[the study of a defect (r²SCAN, along one configuration coordinate)] Be₄TeSe₃ (No. 121), arsenic at the selenium position: width of the acceptor-related luminescence band at room temperature = 0.40 eV, defect electron-phonon coupling strength (Huang-Rhys S) = 7.9
[r²SCAN] Zn₃CrN₄ (No. 31): ρ = 5.60 g/cc, signed distance to the hull of all other phases (positive above) = -36 meV per atom, energy of cohesion = 3.65 eV atom⁻¹
[HSE06] NdCu₂O₄ (No. 15) (remark: 4f levels left out): calculated Eg = 1.83 eV
[a learned potential, on a structure that the potential relaxed and DFT didn't] HfVNi₆ (No. 25): volume of the MLFF-optimized structure without DFT optimization = 11.94 Å³ per atom, ΔEf with both energy and relaxation from an ML potential instead of DFT = -0.316 eV atom⁻¹, MLIP energy above competing phases (MLIP-relaxed structure, no DFT relaxation) = 58 meV per atom
[PBE0] zircon-type YVO₄, neutral oxygen vacancy: change in net spin moment caused by a single vacancy = 0.00 Bohr magnetons
[r²SCAN+rVV10] LiSrAs (No. 194), (112̄0) surface plane: ionization energy = 3.22 eV
[r²SCAN+U, with faces that a learned potential relaxed and DFT didn't] Zn₄Fe₂O₇ (No. 11): formation energy of a 5 nm nanoparticle from MLIP-relaxed slabs (no DFT relaxation) = -1.455 eV atom⁻¹
[r²SCAN+rVV10] BiZn₃O₃F₅ (No. 31): atomic volume = 11.9 Å³ per atom
[r²SCAN] MgBeSi2N4 (I-4), (102) surface: surface energy σ = 2.40 J m⁻²
[r²SCAN] Lu₃Ni₂₅ (No. 156), (0001) surface plane: surface energy σ = 2.04 J m⁻²
[RPBE] TiAl₁₂ (No. 176), (0001) surface plane: RPBE adsorption energy of NH = -0.63 eV, RPBE adsorption energy of NH₂ = -0.42 eV, DFT-RPBE adsorption energy of NH relative to that of NH₂ = -0.21 eV
[a fit to the RPA's screening (on r²SCAN's bands)] Cd3I5 (C2/m): inverse screening radius = 1.16 Å⁻¹
[r²SCAN] Be₆PbGe₅P₁₂ (No. 1), (231) surface plane: surface energy σ = 1.05 J m⁻²
[r²SCAN+rVV10] Li₂MgB₄C₄ (No. 11): bulk modulus B0 = 159 GPa
[r²SCAN] Rb2KInSb2 (Ibam): bulk modulus B0 = 13 GPa
[r²SCAN] CoRh3 (P63/mmc): maximum atomic magnetic moment μ_max = 2.29 Bohr magnetons, saturation magnetization = 0.87 T, magnitude of the spin polarisation P at the Fermi energy = 15 %, energy gain of the FM state over the most stable alternative spin configuration = 127 meV per magnetic atom
[r²SCAN] Zr₈O₁₅ (No. 25): atomic volume = 11.7 Å³ per atom
[r²SCAN+rVV10] Cs₂Ba (No. 194), (0001) surface plane: vacuum work function = 2.22 eV
[r²SCAN+rVV10] Hg₃AsSCl (No. 156): ρ = 7.10 g/cc, signed distance to the hull of all other phases (positive above) = 81 meV per atom, energy of cohesion = 1.87 eV atom⁻¹
[r²SCAN] RbBaCaTeO5F (P4/nmm): magnetization M = 0.00 Bohr magnetons per atom
[r²SCAN+rVV10] Li₂HgGeSe₄ (No. 33): ΔHf = -0.75 eV atom⁻¹
[HSE06] GaAlSe₃ (No. 36): calculated smallest direct gap = 2.72 eV
[r²SCAN+U] FeTi₁₁O₂₄ (No. 71): magnetization M = 0.00 Bohr magnetons per atom
[r²SCANh] rhombohedral BiAlO₃: atomic volume = 11.1 Å³ per atom
[r²SCAN] Ba2RhPd (Cm), (100) surface: surface energy σ = 0.53 J m⁻²
[PBEsol] Ca₂Y₃Ge₃ (No. 193), (0001) surface plane: vacuum work function = 2.70 eV
[PBEsol against the same mixture relaxed again] Sm₃Y₂Pt₂Bi (No. 121), compare: mixture: PBEsol decomposition energy ΔE_decomp (compound minus competing-phase mixture) = 18 meV per atom
[r²SCAN] Hf₄ZnN₂ (No. 63), (023) surface plane: surface energy σ = 2.14 J m⁻²
[r²SCAN] Bi12SnO20 (I23): bulk modulus B0 = 60 GPa
[HSE06] LiInSeS (No. 164): calculated Eg = 1.88 eV
[r²SCAN, from the Fermi surface] Mo₄Si₇ (No. 116): ⟨ħω_p⟩ = 2.17 eV
[PBEsol] HfTaMoPb (No. 12): ΔHf = -0.07 eV atom⁻¹